{"formula": "Ti9Zn8Mg6O32", "sg": "No. 166", "xc": "r²SCANh", "theoretical Eg (direct) [eV]": 4.05, "theoretical density [g/cm^3]": 4.54, "E_hull (compound itself excluded from the hull) [meV per atom]": 2}